When an O atom (bonded to 3 In and 1 Ga at 1.93 to 2.34 Å) in amorphous InGaZnO4 of low density (5.53 g/cm³) (defect-free, quenched sample 7) is calculated with LAK on r2SCAN geometries (remark: such values missed their lab check; a learned potential made the glass), the quadrupole coupling C_Q of ¹⁷O is -1.72 MHz.